Formula & Case & Method & Result \\
\hline
third intermediate (INT3) in the aqueous HF cleavage of the Ge-O bond of Ge(OH)$_3$-OGe(OH)$_3$, a cluster model of GeO$_2$ & 1 further explicit water, etchant at 1 mol/L, associative path; at this point: adduct & ωB97M-V/SMD//B3LYP-D4 & WBI of the Ge–O bond to the leaving group 0.38; central Ge atomic charge (IAO) 1.78 e; IAO atomic charge on the departing O atom -0.80 e; Wiberg bond index of the newly formed Ge–F bond 0.53 \\
second transition state in the aqueous cleavage of the Ge-O bond of GeF3-OSi(OH)3 (a cluster model of a silicate of Ge) by acid hydrolysis with H3O⁺ & 3 further explicit waters, etchant at 1 mol/L, associative path; at this point: Ge-O forms & ωB97M-V/SMD//B3LYP-D4 & WBI of the Ge–O bond to the leaving group 0.71; central Ge atomic charge (IAO) 1.91 e; IAO atomic charge on the departing O atom -0.98 e; Wiberg bond order (WBO) of the forming germanium–oxygen bond 0.04 \\
third intermediate in the aqueous cleavage of the Ge-O bond of Ge(OH)3-OSiH3 (a cluster model of SiGe's oxide) by water & 2 further explicit waters, in pure water, associative path; at this point: adduct & ωB97M-V/SMD//B3LYP-D4 & WBI of the Ge–O bond to the leaving group 0.30; central Ge atomic charge (IAO) 1.74 e; IAO atomic charge on the departing O atom -0.85 e \\
intermediate in the aqueous cleavage of the Ge-O bond of Ge(OH)3-OH by F⁻ & 3 further explicit waters, etchant at 1 mol/L, associative path; at this point: adduct & ωB97M-V/SMD//B3LYP-D4 & WBI of the Ge–O bond to the leaving group 0.69; central Ge atomic charge (IAO) 1.75 e; IAO atomic charge on the departing O atom -0.86 e; Wiberg bond index of the newly formed Ge–F bond 0.45 \\
second transition state in the aqueous cleavage of the Ge-O bond of Ge(OH)3-OSiH3 (a cluster model of SiGe's oxide) by OH⁻ & 6 further explicit waters, etchant at 1 mol/L, associative path; at this point: H transfer & ωB97M-V/SMD//B3LYP-D4 & WBI of the Ge–O bond to the leaving group 0.60; central Ge atomic charge (IAO) 1.71 e; IAO atomic charge on the departing O atom -1.01 e \\
INT1 for aqueous H$_2$O$_2$-mediated Ge–O cleavage in Ge(OH)–OGeOH (GeO cluster model), with the O–O bond of H$_2$O$_2$ unbroken & 3 further explicit waters, etchant at 1 mol/L, associative path; at this point: adduct & ωB97M-V/SMD//B3LYP-D4 & WBI of the Ge–O bond to the leaving group 0.69; central Ge atomic charge (IAO) 0.84 e; IAO atomic charge on the departing O atom -0.89 e \\
intermediate in the aqueous cleavage of the Ge-O bond of GeH(GeH3)2-OH (a cluster model of germanium) by water & 3 further explicit waters, in pure water, associative path; at this point: adduct & ωB97M-V/SMD//B3LYP-D4 & WBI of the Ge–O bond to the leaving group 0.32; central Ge atomic charge (IAO) 0.51 e; IAO atomic charge on the departing O atom -0.72 e \\
the second intermediate in the aqueous cleavage of the Ge-O bond of Ge(OGeH3)(OH)2-OGeH3 (a cluster model of GeO2) by HF2⁻ & 3 further explicit waters, etchant at 1 mol/L, associative path; at this point: adduct & ωB97M-V/SMD//B3LYP-D4 & WBI of the Ge–O bond to the leaving group 0.41; central Ge atomic charge (IAO) 1.75 e; IAO atomic charge on the departing O atom -0.80 e; Wiberg bond index of the newly formed Ge–F bond 0.50 \\
intermediate in the aqueous cleavage of the Ge-O bond of GeH(GeH3)2-OH (a cluster model of germanium) by F⁻ & 3 further explicit waters, etchant at 1 mol/L, associative path; at this point: adduct & ωB97M-V/SMD//B3LYP-D4 & WBI of the Ge–O bond to the leaving group 0.58; central Ge atomic charge (IAO) 0.58 e; IAO atomic charge on the departing O atom -0.90 e; Wiberg bond index of the newly formed Ge–F bond 0.18 \\